Compound  Space group  Method  Remark  Energy relative to the composition-weighted average of Si$_3$P$_4$ and Ge$_3$P$_4$ in their P63/m forms [meV per atom]
SiGe$_2$P$_4$  P2$_1$/m  PET-OMAD-S (machine-learned potential)  doubtful: the cell and its end members may not have kept one structure  3.774